DFT results

electron-induced breakup of a free Cu(C2H4) molecule into atomic copper, the C2H4⁺ cation and 2 outgoing electrons
functional: B2GP-PLYP-D3(BJ)//ωB97X-D3(BJ)
remark: not checked against measurements
thermodynamic threshold energy at 0 K: 10.50 eV